We ran r²SCAN+rVV10 on IrPtCu6 (P-6m2) (remark: doubtful: it includes the strain energy of another functional's geometry) and found that its energy of formation is 0.0 eV/atom.